Simulation summary

NpRh2Ge2 in I4/mmm, Si incorporated on the Ge sublattice (Si(Ge)), doped with 25% silicon; r²SCAN+SOC; average DOS within approximately ±0.4 eV of the Fermi level 0.743 states/eV per atom; net spin magnetization integrated over the cell 8.139 Bohr magnetons; max. atomic spin moment ms 3.686 Bohr magnetons; largest magnitude of the atomic orbital moment μL 1.638 Bohr magnetons
Co3NiSi2 in Pmn21; hybrid DFT (HSE06); average DOS within approximately ±0.4 eV of the Fermi level 0.246 states/eV per atom; spin polarization ratio near the Fermi energy -3.52 %; max. atomic spin moment ms 1.600 Bohr magnetons
Y3Rh9Sn3Si2 in P-62m, neutral Rh vacancy (V(Rh)) (12-fold site), calculated in a cell of 34 atoms; hybrid DFT (HSE06); average DOS within approximately ±0.4 eV of the Fermi level 0.230 states/eV per atom
Ge3Si4C3 in Cm; DFT-LDA; average DOS within approximately ±0.4 eV of the Fermi level 0.138 states/eV per atom
Al in I4/mmm; DFT (PBEsol) (remark: doubtful); average DOS within approximately ±0.4 eV of the Fermi level 0.387 states/eV per atom
Sc3Zr in Pmmn; r²SCAN+rVV10; average DOS within approximately ±0.4 eV of the Fermi level 1.458 states/eV per atom
Ta4WC2N3 in P3m1, neutral Ta vacancy (V(Ta)) (site 2 of 4), calculated in a cell of 40 atoms; r²SCAN+SOC; average DOS within approximately ±0.4 eV of the Fermi level 0.225 states/eV per atom
ScTa3Ru4 in P4/mmm; hybrid DFT (HSE06); average DOS within approximately ±0.4 eV of the Fermi level 0.643 states/eV per atom